Crystal; Space group; Case; Method; Remark; Result
cubic BN; -; Zn on B's site, charge +1, spin 1, about C3v symmetry, nucleus: N with 4 B at 1.55 to 1.57 Å, 2.38 Å from the atom with the most spin, mean of 3 alike; r2SCAN on HSE06 geometries; in a test radical the isotropic part was over 25% off the all-electron value; "isotropic ¹⁴N hfcc 1.70 MHz; ¹⁴N anisotropic hyperfine constant b (A∥ = a + 2b) 1.10 MHz"
gallium(III) nitride; -; fluorine–phosphorus complex (F_N–P_N), charge +1, spin 1/2, about C1 symmetry, nucleus: N with 4 Ga at 1.92 to 1.96 Å, 3.43 Å from the atom with the most spin, mean of 2 alike; r2SCAN on HSE06 geometries; "this charge is never the stable one; in a test radical the isotropic part was over 25% off the all-electron value"; "isotropic ¹⁴N hfcc 20.6 MHz; ¹⁴N anisotropic hyperfine constant b (A∥ = a + 2b) 2.97 MHz"
hexagonal lanthana; -; nitrogen–silicon complex (N_O–Si_La), charge -1, spin 1/2, on the O site with 4 La at a mean 2.39 Å, about C1 symmetry, nucleus: N with 1 Si at 1.70 Å and 3 La at 2.50 to 2.58 Å, part of the defect, 4.24 Å from the atom with the most spin; DD-PBE0 on HSE06 geometries; "this charge is never the stable one; the cell is far too small for this state"; "isotropic ¹⁴N hfcc 0.42 MHz; ¹⁴N anisotropic hyperfine constant b (A∥ = a + 2b) 0.05 MHz; CQ(¹⁴N) 0.80 MHz; ∫(ρ↑ − ρ↓) dV over the atom's Voronoi cell 0.001 electrons"
monoclinic zirconium dioxide; P2_1/c; magnesium–nitrogen complex (Mg_Zr–N_O), charge 0, spin 1/2, on the O site with 3 Zr at a mean 2.09 Å, about C1 symmetry, nucleus: N with 1 O at 1.37 Å, 2 Zr at 2.24 to 2.26 Å and 1 Mg at 2.39 Å, part of the defect and with the most spin; r2SCAN on HSE06 geometries; in a test radical the isotropic part was over 25% off the all-electron value; "isotropic ¹⁴N hfcc 50.9 MHz; ¹⁴N anisotropic hyperfine constant b (A∥ = a + 2b) 36.4 MHz"
aluminum nitride; -; substitutional calcium on the aluminum site (Ca_Al), charge 0, spin 1/2, about Cs symmetry, nucleus: N with 3 Al at 1.90 to 1.94 Å and 1 Ca at 2.22 Å, with the most spin; PBEsol on HSE06 geometries; -; "isotropic ¹⁴N hfcc 14.6 MHz; ¹⁴N anisotropic hyperfine constant b (A∥ = a + 2b) 24.9 MHz; CQ(¹⁴N) 3.15 MHz; ∫(ρ↑ − ρ↓) dV over the atom's Voronoi cell 0.530 electrons"
beta-silicon nitride; -; substitutional rhodium on the silicon site (Rh_Si), charge -2, spin 3/2, about Cs symmetry, nucleus: N with 2 Si at 1.64 to 1.65 Å and 1 Rh at 2.00 Å, 2.0 Å from the atom with the most spin; r2SCAN on HSE06 geometries; in a test radical the isotropic part was over 25% off the all-electron value; "isotropic ¹⁴N hfcc 8.92 MHz; ¹⁴N anisotropic hyperfine constant b (A∥ = a + 2b) -1.50 MHz"
theta-aluminum oxide; C2/m; nitrogen–hydrogen complex (N_O–H_i), charge -1, spin 1/2, on the O site with 3 Al at a mean 1.83 Å, about Cs symmetry, nucleus: N with 1 H at 1.09 Å and 3 Al at 1.80 to 1.91 Å, part of the defect, 1.09 Å from the atom with the most spin; DD-PBE0 on HSE06 geometries; this charge is never the stable one; "isotropic ¹⁴N hfcc 51.7 MHz; ¹⁴N anisotropic hyperfine constant b (A∥ = a + 2b) 6.74 MHz; CQ(¹⁴N) 1.65 MHz; ∫(ρ↑ − ρ↓) dV over the atom's Voronoi cell 0.129 electrons"